Calculated properties

Crystal; Space group; Case; Functional; Remark; D(E) averaged from about 0.2 eV below to about 0.2 eV above EF [states/eV per atom]
BaSrSi4; #119; (100) slab, 9.0 Å thick layer; DFT-LDA; -; 0.398
PbTi3; P63/mmc; (0001) surface, 7.0 Å film; DFT-LDA; -; 2.010
HfZr2N3; P-3m1; (10-10) surface, 8.3 Å film; DFT (PBEsol); -; 0.483
BaPtSi3; I4mm; (100) surface, 4.4 Å film; DFT-LDA; doubtful; 0.556